At the rev-vdW-DF2 level, the band of the bend of OH bonded to two La (mixed with the bend of OH bonded to three La; the lower in wavenumber of 2 such; one mode per cell) on (0001)-oriented hexagonal La<sub>2</sub>O<sub>3</sub> with a hydroxylated surface (OH coverage: 10.0 nm⁻²) (computational cell 1.2 nm² in area) (remark: such values missed their lab check in r2SCAN+rVV10; one of several forms of this termination) shows a vibrational frequency in the harmonic approximation of 456 cm^-1.
At the r2SCAN meta-GGA level, B on Si's site next to interstitial Li in alpha-quartz SiO2 in P3221 (charge 0, C1 but nearly C2 symmetry, local vibrational mode: the 3rd highest of 4, in a phonon gap) (remark: its lab check passed, but had no case like this) shows a vibrational frequency in the harmonic approximation of 938 cm^-1 and a mode wavenumber in the harmonic approximation (defect B as B-10 rather than B-11) of 959 cm^-1.
At the r2SCAN+rVV10 level, the band of the Hf-O stretch of OH bonded to Hf (mixed with the motion of the slab's own bonds; one mode per cell) at the reacting site before the step O-H* + HfBr4 → O-HfBr3* + HBr on hydroxylated m-HfO<sub>2</sub>(-111) (2.3 terminal OH and 2.3 μ-OH per nm²) (computational cell 1.3 nm² in area) (remark: such values missed their lab check in r2SCAN+rVV10; less sure, as it couples to atoms that were held) shows a vibrational frequency in the harmonic approximation of 538 cm^-1.
At the r2SCAN+rVV10 level, a gain peak (mostly the antisymmetric Si-H stretch of SiH3 bonded to Si) in the infrared difference spectrum (after less before, reacting groups only, field normal to the surface, 20 cm-1 line width) of the step Si2H6(g) → Si2H5* + H* (at the two atoms of one dimer (bare Si and bare Si)) on otherwise H-covered Si(001)-2×1 (2.4 nm² cell) (remark: the product may have lower forms) shows a vibrational frequency in the harmonic approximation of 2210 cm^-1.
According to RPBE at r2SCAN's lattice, a carbon substitutional on silicon in β-N<sub>4</sub>Si<sub>3</sub> (charge 0, Cs symmetry, local vibrational mode: the 2nd highest of 3, in a phonon gap) (remark: its lab check passed, but had no case like this; may lie within the host's longitudinal optical band) has a vibrational frequency in the harmonic approximation of 763 cm^-1.
At the r2SCAN+rVV10 level, a gain peak (mostly the O-C stretch of CH3 bonded to O; the lower in wavenumber of 2 such) in the infrared difference spectrum (after less before, reacting groups only, field normal to the surface, 20 cm-1 line width) of the step O-H* + Hf(OMe)4 → O-Hf(OMe)3* + MeOH on (0001)-oriented α-Al<sub>2</sub>O<sub>3</sub> with a hydroxylated surface (15.3 bridging OH sites/nm²) (computational cell 1.4 nm² in area) (remark: such values missed their lab check in r2SCAN+rVV10; the product may have lower forms) shows a vibrational frequency in the harmonic approximation of 1122 cm^-1.
According to HSE06 at r2SCAN's lattice, the complex formed by a fluorine substitutional on carbon and interstitial oxygen in 4H-CSi in P6<sub>3</sub>mc (4H polytype, charge +1, Cs symmetry, local vibrational mode: the only one, an asymmetric Si-O-Si stretch) has a vibrational frequency in the harmonic approximation of 1044 cm^-1.
At the RPBE at r2SCAN's lattice level, interstitial hydrogen in monoclinic HfO<sub>4</sub>Zr in Pc (polar orthorhombic phase, Hf and Zr in alternate (001) planes, charge +1, C1 symmetry, local vibrational mode: the 2nd highest of 3, a bend or wag of H across its bond to O) shows a vibrational frequency in the harmonic approximation of 940 cm^-1.
According to rev-vdW-DF2, the band of the skeletal bend at Ru bonded to C and 9 Ru (mixed with the skeletal bend at CH2 bonded to C and three Ru; antisymmetric Ru-C stretch of CH2 bonded to C and three Ru; one mode per cell) at the reacting site before the step Et* + H* → C2H6 (earlier: C2H6 dissociates at a bond to H) on bare Ru(0001) (1.0 nm² cell) (remark: such values missed their lab check in r2SCAN+rVV10) has a vibrational frequency in the harmonic approximation of 319 cm^-1.
At the rev-vdW-DF2 level, the band of the bend of OH bonded to two Ga (mixed with the bend of OH bonded to Ga; the 4th highest in wavenumber of 6 such; 2 modes per cell) on OH-covered β-Ga<sub>2</sub>O<sub>3</sub>(010) with 5.8 terminal OH nm⁻² and 5.8 bridging OH nm⁻² (computational cell 1.4 nm² in area) (remark: such values missed their lab check in r2SCAN+rVV10) shows a harmonic vibrational frequency (intensity-weighted average) of 1052 cm^-1.
At the HSE06 at r2SCAN's lattice level, the complex formed by an iron substitutional on gallium and interstitial hydrogen in hexagonal GaN (charge +1, C3v symmetry, local vibrational mode: the 2nd highest of 3, a bend or wag of H across its bond to N, 2-fold degenerate) shows a vibrational frequency in the harmonic approximation of 800 cm^-1.
According to r2SCAN+rVV10, the band of the antisymmetric deformation of SiH3 bonded to Si (4 modes per cell) at the reacting site after the step Si2H6(g) → SiH3* + SiH3* (at the two atoms of one dimer (bare Si and bare Si)) on Si<sub>0.25</sub>Ge<sub>0.75</sub>(001)-(2×1) with all other surface sites capped by H (computational cell 2.5 nm² in area) (remark: the product may have lower forms) has a harmonic vibrational frequency (intensity-weighted average) of 935 cm^-1 and a harmonic frequency of the deuterated isotopologue (D replacing H) of 670 cm^-1.
According to r2SCAN meta-GGA, the complex formed by a vacant oxygen site and interstitial hydrogen in sinoite (N<sub>2</sub>OSi<sub>2</sub>) (charge -1, C1 symmetry, local vibrational mode: the 2nd highest of 2, in a phonon gap) (remark: its lab check passed, but had no case like this) has a vibrational frequency in the harmonic approximation of 818 cm^-1 and a harmonic LVM frequency with N-15 instead of N-14 at one site close to the defect of 809 cm^-1.
According to RPBE at r2SCAN's lattice, the complex formed by an oxygen self-interstitial and an oxygen self-interstitial in baddeleyite (O<sub>2</sub>Zr) (charge +2, C1 symmetry, local vibrational mode: the highest of 2, mainly a stretch of O-O) (remark: its lab check passed, but had no case like this) has a vibrational frequency in the harmonic approximation of 860 cm^-1.
At the DFT (PBEsol) level, the band of the bend of GeH bonded to two Ge (the higher in wavenumber of 2 such; one mode per cell) at the reacting site after the step GeH3* → GeH* + H2(g) (at the two atoms of one dimer (Ge-GeH3 and Ge-H)) on Ge(001)-(2×1) surface terminated with hydrogen except at the reaction site (computational cell 2.6 nm² in area) (remark: the product may have lower forms) shows a vibrational frequency in the harmonic approximation of 564 cm^-1.
According to r2SCAN meta-GGA, the complex formed by a carbon substitutional on sulfur and a titanium substitutional on molybdenum in molybdenite (MoS<sub>2</sub>) in P6<sub>3</sub>/mmc (2H polytype, at the measured lattice, charge -1, Cs symmetry, local vibrational mode: the 2nd highest of 3) has a vibrational frequency in the harmonic approximation of 628 cm^-1 and a harmonic vibrational wavenumber after ¹²C → ¹³C isotopic substitution of the defect's C of 606 cm^-1.